At the DFT (r2SCAN) level, CaIrGa<sub>3</sub>Al in Pmma shows an average net Bader charge per Ca atom of 1.36 e, an average net Bader charge per Ir atom of -2.64 e, an average net Bader charge per Ga atom of -0.18 e and an average net Bader charge per Al atom of 1.80 e.
At the r2SCAN+rVV10 level, AgInTeS in Cc shows an average net Bader charge per Ag atom of 0.30 e, an average net Bader charge per In atom of 1.08 e, an average net Bader charge per Te atom of -0.50 e and an average net Bader charge per S atom of -0.88 e.